DFT results

Compound & Space group & System & Theory & Surface formation energy [J/m²] \\
\hline
V4InAlC2 & P-6m2 & (11-20) surface, 4.4 Å film & r²SCAN+D3(BJ)-ATM & 2.67 \\